Calculated properties

Y2BaO4 in Pnma, no. 62, start: r²SCAN, carriers: electrons by G₀W₀@r2SCAN -> electron mass by G0W0, in the lightest direction 0.38 mₑ, electron mass by G0W0, in the heaviest direction 1.14 mₑ, assured density-of-states mass of the electrons by G0W0 0.71 mₑ, complexity factor of the electrons by G0W0 1.2, assured complexity factor of the electrons by G0W0 1.2
Nb5InCa10O24 in P-1, no. 2, start: r²SCAN, carriers: electrons by G₀W₀@r2SCAN -> electron mass by G0W0, in the lightest direction 0.81 mₑ, assured density-of-states mass of the electrons by G0W0 2.29 mₑ, complexity factor of the electrons by G0W0 2.8, assured complexity factor of the electrons by G0W0 2.3